DFT results

PBEsol on HSE06 geometries run on HfZrO4 in Pc, N on O's site next to Ta on Hf's site, polar orthorhombic phase, Hf and Zr in alternate (001) planes, charge -1, spin 1/2, on the O site with 2 Hf and 2 Zr at a mean 2.19 Å, about C1 symmetry, nucleus: Zr with 7 O at 2.04 to 2.25 Å, 3.46 Å from the atom with the most spin (remark: not checked against measurements) finished: quadrupole coupling eQVzz/h of ⁹¹Zr = -18.5 MHz